compound & space group & case & theory & result \\
\hline
orthorhombic PdNbSi & Pnma & - & DFT (r2SCAN) & d$_{max}$ from Pd to its first coordination shell 2.499 Å \\
monoclinic Zn$_6$Pd$_2$Pt & C2/m & -2.25% (001) biaxial strain & DFT (r2SCAN) & d$_{max}$ from Pd to its first coordination shell 2.828 Å; strain component in the direction normal to (001) 3.620 % \\
triclinic ordered PdSe$_{0.875}$S$_{0.125}$ & P1 & at p = 3 GPa & DFT (r2SCAN) & d$_{max}$ from Pd to its first coordination shell 2.469 Å; (V − V$_0$)/V$_0$ -2.611 % \\
monoclinic Pd$_3$Si$_4$ & C2/m & +3% (100) biaxial strain & DFT (r2SCAN) & d$_{max}$ from Pd to its first coordination shell 2.756 Å; strain component in the direction normal to (100) -3.138 % \\
CaCePd2As2 & Pmma & - & DFT (PBEsol) & d$_{max}$ from Pd to its first coordination shell 2.495 Å \\
orthorhombic NiPd$_6$Co$_2$ & Fmmm & -0.75% (001) biaxial strain & DFT (r2SCAN) & d$_{max}$ from Pd to its first coordination shell 2.831 Å; strain component in the direction normal to (001) 0.956 % \\
orthorhombic Pd$_3$Mg & Pmmn & - & DFT (r2SCAN) & d$_{max}$ from Pd to its first coordination shell 2.837 Å \\
orthorhombic RhPdBaGe$_2$ & F222 & at p = 0.5 GPa & DFT (r2SCAN) & d$_{max}$ from Pd to its first coordination shell 2.511 Å; (V − V$_0$)/V$_0$ -0.861 % \\
orthorhombic PdHf$_2$N & Cmcm & +3% strain applied along the [100] axis & DFT (r2SCAN) & d$_{max}$ from Pd to its first coordination shell 3.374 Å; ⟨ε$_⊥$⟩ -0.758 % \\
PtPdSi2 & P21/m & +1.2% biaxial strain in the (010) plane & DFT (r2SCAN) & d$_{max}$ from Pd to its first coordination shell 2.918 Å; strain component in the direction normal to (010) -1.409 % \\
Pt5PdCo6 & Immm & - & DFT (PBEsol) & d$_{max}$ from Pd to its first coordination shell 2.646 Å \\
triclinic Pd$_4$Mn & P$\bar{1}$ & - & DFT (r2SCAN) & d$_{max}$ from Pd to its first coordination shell 2.779 Å \\
orthorhombic PdZr$_2$Si$_2$ & Immm & at p = 1.5 GPa & DFT (r2SCAN) & d$_{max}$ from Pd to its first coordination shell 2.429 Å; (V − V$_0$)/V$_0$ -0.916 % \\
MnP-type palladium monogermanide & Pnma & - & DFT (r2SCAN) & d$_{max}$ from Pd to its first coordination shell 2.987 Å \\
RePd5 & Cmmm & -1.2% biaxial strain in the (001) plane & DFT (r2SCAN) & d$_{max}$ from Pd to its first coordination shell 2.848 Å; strain component in the direction normal to (001) 1.351 % \\
Fe2Pd5 & C2/c & -1.6% uniaxial strain along [010] & DFT (PBEsol) & d$_{max}$ from Pd to its first coordination shell 2.942 Å; ⟨ε$_⊥$⟩ 0.598 % \\
monoclinic AgPdBr$_6$ & C2/m & +1.5% (001) biaxial strain & r2SCAN+D3(BJ) & d$_{max}$ from Pd to its first coordination shell 2.514 Å; strain component in the direction normal to (001) -0.611 % \\
monoclinic Ni$_2$PdHfSi$_4$ & Pm & -2.4% strain applied along the [001] axis & DFT (PBEsol) & d$_{max}$ from Pd to its first coordination shell 3.066 Å; ⟨ε$_⊥$⟩ 0.922 % \\
monoclinic Pt$_4$Pd & C2/m & -0.5% strain applied along the [010] axis & DFT (r2SCAN) & d$_{max}$ from Pd to its first coordination shell 2.797 Å; ⟨ε$_⊥$⟩ 0.198 % \\
orthorhombic In$_2$Au$_3$Pd$_3$ & Pmmm & - & DFT (r2SCAN) & d$_{max}$ from Pd to its first coordination shell 2.926 Å \\
orthorhombic PdNb$_5$TiTa & Immm & +1.2% strain applied along the [100] axis & DFT (r2SCAN) & d$_{max}$ from Pd to its first coordination shell 2.826 Å; ⟨ε$_⊥$⟩ -0.465 % \\
monoclinic Nb$_2$PdS$_6$ & C2/m & +2.4% (010) biaxial strain & r2SCAN+D3(BJ) & d$_{max}$ from Pd to its first coordination shell 2.360 Å; strain component in the direction normal to (010) -0.531 % \\
orthorhombic Ni$_3$PdRu$_2$GeSi$_2$ & Ama2 & at p = 1.5 GPa & DFT (r2SCAN) & d$_{max}$ from Pd to its first coordination shell 3.098 Å; (V − V$_0$)/V$_0$ -0.650 % \\
orthorhombic Al$_2$PdFe$_2$B$_2$ & Cmmm & -1.6% (001) biaxial strain & DFT (PBEsol) & d$_{max}$ from Pd to its first coordination shell 2.856 Å; strain component in the direction normal to (001) 1.443 % \\